DFT results

DFT-PBEsol predicts that a neutral N vacancy defect (Vac_N) (site 3 of 3) in AlSc3N4 (No. 47) (under +0.75% of biaxial strain in the (100) plane ({110} on the underlying cubic axes), 32-atom cell) has an average outward movement of the atoms coordinating the defect site of 0.061 Å and a largest displacement of a host atom of 0.071 Å.